DFT results

When BaSnTe4Tl2 [I-42m, #121] is calculated with r²SCAN+rVV10, the E_f is -0.77 eV/atom.
We ran DFT-PBE on MnPt2Zn [I4/mmm, #139] and found that its E_f is -0.51 eV/atom.